Task: estimate the r²SCAN+rVV10 result for BaCd2AsP (space group P3m1, #156).
Answer: number of 5p electrons per barium atom in filled states 6.0, DOS-weighted average of E − E_VBM over occupied Ba 5p states -13.29 eV, number of 4d electrons per cadmium atom in filled states 10, DOS-weighted average of E − E_VBM over occupied Cd 4d states -8.70 eV, number of 4s electrons per arsenic atom in filled states 1.8 and DOS-weighted average of E − E_VBM over occupied As 4s states -10.30 eV

Task: estimate the DFT-r2SCAN result for ZrTiSi (space group P4/nmm, #129).
Answer: bulk modulus B_0 137 GPa